First-principles data

Q: What does r2SCAN on HSE06 geometries give for the W_Hf-Mg_Hf associate in monoclinic hafnium dioxide (#14) (charge -2, spin 1, about C1 symmetry, nucleus: Hf with 7 O at 2.04 to 2.25 Å, 3.42 Å from the atom with the most spin) (remark: hardly checked against measurements for such a metal; the isotropic part lacks core polarization)?
A: The ¹⁷⁷Hf Fermi contact hyperfine interaction is 7.72 MHz and the axial part (A∥ − A_iso)/2 of the ¹⁷⁷Hf hyperfine tensor is 0.21 MHz.